formula; space group; case; functional; remark; result
4H-SiC; -; complex formed by a beryllium-for-silicon substitution and a vanadium-for-silicon substitution, 4H polytype, charge 0, spin 1/2, on the hexagonal site of Si and the quasi-cubic site of Si, about C1 symmetry, nucleus: C with 3 Si at 1.86 Å, with the most spin; HSE06; -; "carbon-13 contact hyperfine coupling 67.1 MHz; anisotropic ¹³C HFC A_aniso (A∥ = A_iso + 2A_aniso) 50.6 MHz; integrated spin magnetization in the atom's Voronoi volume 0.551 electrons; N_s↑ − N_s↓ in the atom's PAW sphere 0.019 electrons; local p-channel spin population (PAW-sphere projection) 0.286 electrons"
C; #227; substitutional gold atom (AuC), charge -2, spin 1/2, about Cs symmetry, nucleus: C with 3 C at 1.48 to 1.49 Å and 1 Au at 1.92 Å, with the most spin; HSE06; -; "carbon-13 contact hyperfine coupling 59.1 MHz; anisotropic ¹³C HFC A_aniso (A∥ = A_iso + 2A_aniso) 39.5 MHz; integrated spin magnetization in the atom's Voronoi volume 0.314 electrons; N_s↑ − N_s↓ in the atom's PAW sphere 0.015 electrons; local p-channel spin population (PAW-sphere projection) 0.211 electrons"
h-BN; -; carbon–vacancy complex (CB–VB), at the measured lattice, charge 0, spin 1, about Cs symmetry, nucleus: C with 3 N at 1.30 to 1.40 Å, part of the defect, 3.97 Å from the atom with the most spin; PBEsol on HSE06 geometries; not fully relaxed; "carbon-13 contact hyperfine coupling 0.94 MHz; anisotropic ¹³C HFC A_aniso (A∥ = A_iso + 2A_aniso) 1.60 MHz; integrated spin magnetization in the atom's Voronoi volume 0.000 electrons"